Calculated properties

compound & symmetry & system & functional & result \\
\hline
Ir$_{2}$Co$_{5}$Ni & C2/m & uniaxial strain ε = -0.8% along [100] & DFT-PBEsol & DOS near E$_{F}$ (about ±0.2 eV) 1.267 states/eV per atom; spin polarization P close to the Fermi level -28.30 %; maximum local spin moment 1.752 Bohr magnetons; elastic strain energy 0.886 meV per atom; σ (uniaxial, tension positive) -3.069 GPa \\
MoPt2-type VNi$_{2}$ & - & at 3 GPa & LDA (VWN) & DOS near E$_{F}$ (about ±0.2 eV) 0.881 states/eV per atom; Fermi velocity averaged over the Fermi surface 3.411 10⁵ m/s \\